{"formula": "Sc3Ru3AsP2", "sg": "#189", "xc": "r²SCAN", "shear modulus G [GPa]": 100, "Young's modulus of elasticity [GPa]": 254, "Poisson ratio (ν)": 0.27, "density ρ [g cm⁻³]": 6.91, "incompressibility K [GPa]": 182, "universal anisotropy index (5G_V/GR + KV/KR − 6)": 0.03}